DFT results

Calculations on Mg3Mo2O8(SeO3) [P-1] with r2SCAN yield a single-crystal elastic constant C45 of 3.5 GPa, a single-crystal elastic constant C46 of 3.7 GPa and a single-crystal elastic constant C56 of 4.9 GPa.